DFT results

1. thallium platinum sulfide TlPt2S3 (P-3m1), electrons: HSE06 + SOC 900 K Seebeck coefficient when doped to 1e+18 carriers per cubic centimeter -719 uV/K, 900 K Seebeck coefficient when doped to 1e+19 carriers per cubic centimeter -522 uV/K, 900 K Seebeck coefficient when doped to 1e+20 carriers per cubic centimeter -325 uV/K, 900 K Seebeck coefficient when doped to 1e+21 carriers per cubic centimeter -134 uV/K
2. calcium lanthanum silver fluoride CaLaAgF6 (P3), holes: HSE06 + SOC (remark: The holes are so heavy that they may hop rather than move in bands, which the calculation assumes) 900 K Seebeck coefficient when doped to 1e+18 carriers per cubic centimeter 843 uV/K, 900 K Seebeck coefficient when doped to 1e+19 carriers per cubic centimeter 645 uV/K, 900 K Seebeck coefficient when doped to 1e+20 carriers per cubic centimeter 446 uV/K, 900 K Seebeck coefficient when doped to 1e+21 carriers per cubic centimeter 247 uV/K
3. TlTbSe2 (R-3m), electrons: HSE06 900 K Seebeck coefficient when doped to 1e+18 carriers per cubic centimeter -761 uV/K, 900 K Seebeck coefficient when doped to 1e+19 carriers per cubic centimeter -563 uV/K, 900 K Seebeck coefficient when doped to 1e+20 carriers per cubic centimeter -365 uV/K, 900 K Seebeck coefficient when doped to 1e+21 carriers per cubic centimeter -177 uV/K
4. barium ditelluride (BaTe2) (I4/mcm), holes: HSE06 + SOC 900 K Seebeck coefficient when doped to 1e+18 carriers per cubic centimeter 530 uV/K, 900 K Seebeck coefficient when doped to 1e+19 carriers per cubic centimeter 367 uV/K, 900 K Seebeck coefficient when doped to 1e+20 carriers per cubic centimeter 185 uV/K, 900 K Seebeck coefficient when doped to 1e+21 carriers per cubic centimeter 65 uV/K